* HfSn3Se6S2, nanosheet: r2SCAN (remark: doubtful: it includes the strain energy of another functional's geometry) mixing energy relative to isostructural HfSn3Se8 and HfSn3S8 sheets -0.614 meV atom⁻¹